a Si vacancy near the interface of SiO2 on 4H-SiC(1-100), 5.6 Å into the 4H-SiC from interface 2, at a site bonded to 4 C by HISS (remark: one site in one model; one charge is only metastable; the same calculation in HSE06 missed its lab check) -> position of the -3/-4 charge transition level relative to the valence-band maximum of 4H-SiC 3.84 eV